First-principles data

| formula | case | theory | remark | Maxwell-averaged electron ionisation rate coefficient ⟨σv⟩ at T_e = 2 eV [m³/s] | Maxwell-averaged electron ionisation rate coefficient ⟨σv⟩ at T_e = 3 eV [m³/s] | Maxwell-averaged electron ionisation rate coefficient ⟨σv⟩ at T_e = 5 eV [m³/s] | Maxwell-averaged electron ionisation rate coefficient ⟨σv⟩ at T_e = 10 eV [m³/s] |
|---|---|---|---|---|---|---|---|
| gaseous AsBr | name: arsenic monobromide | binary-encounter-Bethe (BEB) theory on G0W0 levels//ωB97X-D3(BJ) | not checked against measurements | 4.6e-16 | 3.2e-15 | 1.8e-14 | 7.7e-14 |